When Ta$_{3}$Ir$_{3}$Bi$_{2}$ (Cm) is calculated with r2SCAN+rVV10, the formation energy from the elements is -0.44 eV per atom.
We ran r2SCAN+rVV10 on Cs$_{2}$SnI$_{4}$ (Cmce) and found that its average volume per atom is 50.7 Å3/atom.
When TlInO3 (R-3) is calculated with r²SCAN, the ρ is 9.00 g cm⁻³, the formation energy ΔE$_{cp}$ relative to the most competing phases is 25 meV atom⁻¹ and the energy of cohesion is 3.89 eV per atom.
When a (021)-oriented surface of TeS$_{2}$ (P2$_{1}$2$_{1}$2$_{1}$) is calculated with r2SCAN+D4, the surface energy is 0.15 J m-2.